orthorhombic BeZn7Te8 (space group No. 38), antimony atom occupying a tellurium lattice site (site 3 of 4), 12.5% Sb by DFT-r2SCAN -> calculated widest gap near the Fermi level 1.656 eV, calculated gap between filled and empty levels 0.000 eV
tetragonal Mn5ZnGa4 (space group No. 123), germanium atom occupying a gallium lattice site (site 1 of 2), 12.5% Ge by PBEsol+DMFT -> largest lasting moment of a d shell in the paramagnet 2.674 μB, largest instantaneous moment of a d shell 3.038 μB
orthorhombic Sr2CuO3 (space group No. 71), boron atom occupying a copper lattice site, 1 in 5 by DFT-r2SCAN (remark: doubtful: the average over energy may be far from the value at the Fermi level itself, and can even change the other way) -> density of states within about 0.4 eV of the Fermi level 0.108 states/eV per atom
monoclinic NaZnSO4F (space group No. 15), neutral sulfur vacancy defect, 32-atom cell, from the pure elements by DFT-HSE06 (remark: doubtful: it includes the strain energy of another functional's geometry) -> defect formation energy 15.09 eV
Ir3Rh3Pt (space group R-3) by MACE-MPA-0 (machine-learned potential) -> energy of formation 0.00 eV/atom
trigonal Zn3S2Se (space group No. 156), (11-20) surface, 7.7 Å film by TPSS (remark: doubtful: it includes the strain energy of another functional's geometry) -> surface energy 0.34 J/m2
rhombohedral InGaSSe2 (space group No. 160), ultrathin sheet, 1 layer by vdW-DF2 -> energy of formation -0.53 eV/atom
RhInBi (space group F-43m) by DFT-r2SCAN -> volume 22.8 Å³/atom
Rb2TeBr6 (space group I4/m), (101) surface, 12.4 Å film by DFT-HSE06 -> calculated smallest direct gap 3.044 eV
tetragonal Nb4O5 (space group No. 137), tin atom occupying a niobium lattice site, 1 in 16 by DFT-HSE06 -> substitution energy 3.28 eV
NbWMoS6 (space group P3m1), neutral S interstitial, 36-atom cell by rev-vdW-DF2 (remark: doubtful: the cell, or its vacuum, may be too small for this result) -> density of states within about 0.4 eV of the Fermi level 0.295 states/eV per atom
orthorhombic BaAg (space group No. 62), (010) surface, 7.3 Å film by DFT-PBEsol -> density of states within about 0.2 eV of the Fermi level 0.742 states/eV per atom